DFT results

Task: estimate the PBEsol result for rhombohedral ordered Cd₀.₂Zn₀.₈S (R3m).
Answer: CBM effective mass 0.16 m₀

Q: What does r2SCAN+rVV10 give for trigonal ordered LiCl₀.₂₅I₀.₇₅ (P3m1) (remark: doubtful)?
A: The CBM effective mass is 0.57 m₀.

Task: estimate the MS2 result for orthorhombic ordered Mg₀.₅Hg₀.₅Se₀.₅Te₀.₅ (Pmm2) (same cell size and shape as MgMnSeTe).
Answer: CBM effective mass 0.11 m₀

Task: estimate the LDA result for Cd3ZnS3Se (Pm) (+2.25% uniaxial strain along [010], other dimensions held).
Answer: CBM effective mass 0.11 m₀

Task: estimate the PBE result for monoclinic Sc₃AlO₆ (Cm).
Answer: CBM effective mass 1.62 m₀

Q: What does GFN1-xTB (tight binding) give for wurtzite silicon carbide (ε_biax = +1.2% in the (101̄0) plane)?
A: The CBM effective mass is 0.56 m₀.
Experiment gives unstrained SiC (phase not stated) an electron mass of 0.6 m_e (mean value).

Task: estimate the PBEsol result for tetragonal ordered Hf₀.₅Ti₀.₅O₂ (I4̄m2) (ε_biax = +2.4% in the (001) plane).
Answer: CBM effective mass 0.72 m₀

Task: estimate the r2SCAN result for anatase titania (I4₁/amd) (ε_biax = +0.8% in the (100) plane).
Answer: CBM effective mass 0.64 m₀
As measured, unstrained TiO2 (anatase, I41/amd) has an electron mass of 1 m_e (approximate).

Task: estimate the r2SCAN+rVV10 result for Sr2Pb2O3S (Fmm2).
Answer: CBM effective mass 0.35 m₀

Q: What does LDA give for tetragonal ZnSnGe₂O₄ (I4mm)?
A: The CBM effective mass is 0.64 m₀.

Q: What does rev-vdW-DF2 give for rhombohedral PbSnI₆ (R3)?
A: The CBM effective mass is 0.87 m₀.

Q: What does PBEsol give for cubic hafnium(IV) nitride (I4̄3d)?
A: The CBM effective mass is 0.55 m₀.